Calculated properties

Calculations on vacancy-assisted Ni migration in IrAl (space group Pm-3m, No. 221) (substituting for Ir, as a complex with a vacant Ir site) with DFT (r2SCAN) yield a Bader charge of Ni in the lowest-energy configuration of -0.87 e, a magnetic moment of Ni in the lowest-energy state of 0.61 Bohr magnetons, a defect relaxation volume in the ground state of -7.7 Å³, a shortest Ni-Al distance in the lowest-energy state of 2.53 Å and a shortest Ni-Ir distance in the lowest-energy state of 2.98 Å.